In experiments on Al (Fm-3m), the mean surface energy is 0.98 J/m². When the (11-20) surface of hexagonal close-packed Al (thickness t = 5.7 Å) is calculated with DFT (PBEsol) (remark: doubtful: it includes the strain energy of another functional's geometry), the surface energy per unit area is 1.06 J/m^2.
As measured, Cu (fcc, Fm-3m) has a mean surface energy of 1.75 J/m². When the (0001) surface of hcp Cu (P6_3/mmc) (thickness t = 16.6 Å) is calculated with DFT (LDA), the surface energy per unit area is 2.17 J/m^2.
We ran DFT (r2SCAN) on the (001) surface of clausthalite (PbSe) (thickness t = 18.5 Å) (remark: doubtful: it includes the strain energy of another functional's geometry) and found that its surface energy per unit area is 0.22 J/m^2.
We ran DFT (PBEsol) on the (100) surface of Zn5S2Se2Te (Imm2) (thickness t = 4.0 Å) and found that its surface energy per unit area is 0.34 J/m^2.